DFT results

1. SiOCH, modeled as methylated amorphous SiO2 with 2.8 Si-CH3 and 1.4 OH per nm², reaction O-H* + HfCl4 → O-HfCl3* + HCl at a full inhibitor layer of (dimethylamino)trimethylsilane (bound by SiMe3(NMe2) + H* → SiC3H9* + C2H7N; 0.7 per nm²), 1.45 nm² periodic slab, gas held at 10 Pa: transition-state theory on r²SCAN+rVV10 (remark: not checked against measurements; one patch of a glass that a learned potential made; the slab may have a lower form; with estimated vibrations) log10 k_des (k_des in s⁻¹) for the gaseous product at 250 °C 11.4, log10 of the reactive uptake coefficient at 250 °C -5.8
2. amorphous Al2O3 with 7.2 OH per nm², carrying the product of MoCl5 → MoCl4* + Cl* (with one of the surface's O pulled off it and onto the Mo in the product's settled form, so that the unit has no bond to the surface), reaction MoOCl4* + H2 → MoHOCl3* + HCl, 1.11 nm² periodic slab, gas held at 10 Pa: transition-state theory on r²SCAN+rVV10 (remark: not checked against measurements; one patch of a glass that a learned potential made; the precursor's own reaction is doubtful; the slab has a lower form) log10 k_des (k_des in s⁻¹) for the gaseous product at 250 °C 10.9, log10 of the reactive uptake coefficient at 250 °C -12.7